formula	symmetry	system	theory	remark	isotropic ⁷⁷Se hyperfine coupling a [MHz]	axial ⁷⁷Se hyperfine coupling b (A∥ = a + 2b) [MHz]
diamond cubic Si	Fd-3m	Al on Si's site next to Se on Si's site, charge 0, spin 1/2, about C3v symmetry, nucleus: Se with 3 Si at 2.50 to 2.51 Å and 1 Al at 2.55 Å, part of the defect, 2.5 Å from the atom with the most spin	DD-PBE0 on HSE06 geometries	probably depends on the cell's size; the isotropic part lacks core polarization	1241	13.1